First-principles data

Cd2SnPbPAs3 (P1) by WC -> energy relative to the composition-weighted average of Cd₂Sn₂PAs₃ and Cd₂Pb₂PAs₃ in their C2 forms 0.139 meV per atom